Calculated properties

RuAl(110) on top of CaF2(110) (fluorite type); r2SCAN+rVV10 (remark: this method failed a lab check: a work of adhesion's change between two substrates); reversible work per unit area to separate the interface into two free surfaces: 0.600 J/m^2; W_adh (upper limit 2 × metal surface energy): 0.599 J/m^2; equilibrium wetting angle θeq: 141 degrees